Calculated properties

HSE06 hybrid DFT run on amorphous In-Ga-Zn oxide (In:Ga:Zn = 4:2:3), interstitial H (charge 0; as H on metal; nearest metals Zn at 1.8 Å, In at 2.0 Å, Zn at 3.1 Å, In at 3.1 Å and Zn at 3.1 Å) (remark: not checked against measurements; a learned potential made the glass; the structure isn't a minimum in HSE06) finished: ½[ε(q+1/q) − ε(q/q−1)], positive if this form is never stable, counting only the hydride at -1 = 2.31 eV
HSE06 hybrid DFT run on non-crystalline In–Ga–Zn oxide with [In]:[Ga]:[Zn] = 5:1:6, interstitial H (charge 0; as H on metal; nearest metals Zn at 1.7 Å, In at 2.3 Å, In at 2.5 Å, In at 3.1 Å and Zn at 3.2 Å) (remark: not checked against measurements; a learned potential made the glass; the structure isn't a minimum in HSE06) finished: ½[ε(q+1/q) − ε(q/q−1)], positive if this form is never stable, counting only the hydride at -1 = 2.04 eV